DFT results

B3LYP gives AgBr2In (P-3m1) ((0001) plane strained biaxially by +3%) a calculated smallest direct gap of 2.825 eV. r²SCAN gives Y2CrSbO7 (Imma) a maximum spin magnetic moment on a single atom of 2.900 μB. SevenNet-l3i5 (machine-learned potential) gives Co2PtSi6 (Immm) a lowest optical-branch frequency at the BZ center (negative for an imaginary mode) of 87.52 cm-1. GGA-PBE gives C4Ge2HfSi5 (Pmm2) ((100) plane strained biaxially by +0.8%) a volume of 14.6 Å3/atom. GGA-PBE gives a free-standing 2D crystal of FeSe4Ta (+2.4% uniaxial strain along the shortest lattice vector) an in-plane lateral strain of -0.591 %. GGA-PBE predicts that LaAlO3 (I4/mcm) (+3% biaxial strain in the (001) plane, other dimensions held) has an average nearest-neighbor distance ⟨dNN⟩ of 2.069 Å, a minimum distance from Al to its nearest neighbors of 1.918 Å and a maximum distance from Al to its first-shell neighbors of 1.984 Å. GGA-PBEsol predicts that ordered ZnS0.5Se0.5 (P3m1) ((0001) plane strained biaxially by +4.5%) (remark: doubtful) has a static dielectric constant of 10.9. GGA-PBE predicts that AlO6Sc2Ti (P4/mmm) has a density of electronic states g(E) within roughly 0.2 eV on either side of the Fermi level of 0.337 states/eV per atom. GGA-PBEsol gives zincblende Sn0.5Si0.5 ((111) plane strained biaxially by -3%) an E_strain of 22.77 meV per atom and an avg. in-plane stress (+ = tension) of -4.700 GPa. Measurements on CdS (phase not stated) find a band gap of 2.42 eV (direct, bulk). DFT-LDA predicts that CdS (cadmium sulphide) (P6_3mc) has a calculated energy band gap of 1.18 eV. GGA-PBE predicts that ordered Hf0.5Zr0.5O2 (P-4m2) ((001) plane strained biaxially by +1.6%) has a lattice strain Δd/d0 of the (001) planes of -0.595 %. MACE-MPA-0+D3(BJ) (machine-learned potential) predicts that Mg2SnSe3 (Immm) has a polycrystalline shear modulus in the Voigt-Reuss-Hill approximation of 29.96 GPa, an E_Hill of 77.30 GPa, a Voigt-Reuss-Hill Poisson ratio ν_VRH of 0.290, a longitudinal wave speed cL in a polycrystal of 4.516 km/s, a S-wave velocity of the polycrystalline material of 2.456 km/s and an elastic Debye temperature θD of 288.9 K.